crystal & symmetry & functional & result \\
\hline
hexagonal Nb5VN6 & P-62m, No. 189 & PBEsol & elastic constant C33 673.3 GPa; elastic constant C44 208.2 GPa; Poisson's ratio (Hill average) 0.243; longitudinal speed of sound in a polycrystal 8.700 km/s; transverse speed of sound in a polycrystal 5.070 km/s; elastic Debye temperature 774.3 K \\
CaMgSe2 & R-3m & AM05 & elastic constant C33 99.57 GPa; elastic constant C44 41.28 GPa; Poisson's ratio (Hill average) 0.231; longitudinal speed of sound in a polycrystal 5.154 km/s; transverse speed of sound in a polycrystal 3.047 km/s; elastic Debye temperature 353.0 K \\
hexagonal Zr2N2Te & P6_3/mmc, No. 194 & PBEsol & elastic constant C33 218.4 GPa; elastic constant C44 78.36 GPa; Poisson's ratio (Hill average) 0.298; longitudinal speed of sound in a polycrystal 5.812 km/s; transverse speed of sound in a polycrystal 3.119 km/s; elastic Debye temperature 408.9 K \\
CaRu2Zn2B & P4/mmm & PBEsol & elastic constant C33 177.7 GPa; elastic constant C44 33.01 GPa; Drude plasma energy (mean over directions) 3.298 eV; Drude plasma energy (in the basal plane) 3.131 eV; Drude plasma energy (along c) 3.608 eV; resistivity times mean free path, ρλ (mean over directions) 15.20 10⁻¹⁶ Ω m² \\
tetragonal ordered Y2Mg0.5Zn0.5 & P4/mmm, No. 123 & PBEsol & elastic constant C33 51.31 GPa; elastic constant C44 35.53 GPa; Poisson's ratio (Hill average) 0.285; longitudinal speed of sound in a polycrystal 4.064 km/s; transverse speed of sound in a polycrystal 2.228 km/s; elastic Debye temperature 247.7 K \\
tetragonal Ga2LaSb & P4/mmm, No. 123 & PBEsol & elastic constant C33 99.78 GPa; elastic constant C44 46.27 GPa; Poisson's ratio (Hill average) 0.241; longitudinal speed of sound in a polycrystal 4.072 km/s; transverse speed of sound in a polycrystal 2.378 km/s; elastic Debye temperature 275.6 K \\
tetragonal Al5AgTi & P4/mmm, No. 123 & PBEsol & elastic constant C33 116.6 GPa; elastic constant C44 63.18 GPa; Poisson's ratio (Hill average) 0.283; longitudinal speed of sound in a polycrystal 6.334 km/s; transverse speed of sound in a polycrystal 3.487 km/s; elastic Debye temperature 451.7 K \\
tetragonal Ga2IrRuLa & I-4m2, No. 119 & HSE06 & elastic constant C33 172.5 GPa; elastic constant C44 27.05 GPa; Poisson's ratio (Hill average) 0.330; longitudinal speed of sound in a polycrystal 4.249 km/s; transverse speed of sound in a polycrystal 2.139 km/s; elastic Debye temperature 268.5 K \\
tetragonal HgCu2Sr2O2Se2 & I4/mmm, No. 139 & HSE06 & elastic constant C33 80.68 GPa; elastic constant C44 18.06 GPa; Poisson's ratio (Hill average) 0.339; longitudinal speed of sound in a polycrystal 3.889 km/s; transverse speed of sound in a polycrystal 1.918 km/s; elastic Debye temperature 240.7 K \\
rhombohedral Sn2Se3 & R-3m, No. 166 & rVV10 & elastic constant C33 46.57 GPa; elastic constant C44 3.07 GPa; Poisson's ratio (Hill average) 0.398 \\
hexagonal Ag3Pd2Mg & P6/mmm, No. 191 & PBEsol & elastic constant C33 220.9 GPa; elastic constant C44 38.61 GPa; Poisson's ratio (Hill average) 0.331; longitudinal speed of sound in a polycrystal 4.427 km/s; transverse speed of sound in a polycrystal 2.224 km/s; elastic Debye temperature 282.6 K \\
trigonal Ga3BP3Sb & P3m1, No. 156 & PBEsol & elastic constant C33 198.1 GPa; elastic constant C44 38.50 GPa; Poisson's ratio (Hill average) 0.319; Vickers hardness (empirical estimate) 4.962 GPa; longitudinal speed of sound in a polycrystal 5.189 km/s; transverse speed of sound in a polycrystal 2.674 km/s \\
trigonal ordered Hf1.5Zr0.5InC & P3m1, No. 156 & PBEsol & elastic constant C33 252.0 GPa; elastic constant C44 87.11 GPa; Poisson's ratio (Hill average) 0.214; longitudinal speed of sound in a polycrystal 5.031 km/s; transverse speed of sound in a polycrystal 3.035 km/s; elastic Debye temperature 385.6 K \\
hexagonal AlAu2Zr & P6_3/mmc, No. 194 & PBEsol & elastic constant C33 246.6 GPa; elastic constant C44 60.24 GPa; Poisson's ratio (Hill average) 0.335; longitudinal speed of sound in a polycrystal 4.413 km/s; transverse speed of sound in a polycrystal 2.201 km/s; elastic Debye temperature 279.8 K \\
Sr2RuRhGe2 & P-4m2 & PBEsol & elastic constant C33 34.92 GPa; elastic constant C44 29.18 GPa; Drude plasma energy (mean over directions) 3.011 eV; Drude plasma energy (in the basal plane) 2.865 eV; Drude plasma energy (along c) 3.284 eV; resistivity times mean free path, ρλ (mean over directions) 20.77 10⁻¹⁶ Ω m² \\
tetragonal Ag2Sc3Mg & P4/mmm, No. 123 & HSE06 & elastic constant C33 72.29 GPa; elastic constant C44 55.94 GPa; Poisson's ratio (Hill average) 0.278; longitudinal speed of sound in a polycrystal 4.810 km/s; transverse speed of sound in a polycrystal 2.667 km/s; elastic Debye temperature 318.9 K \\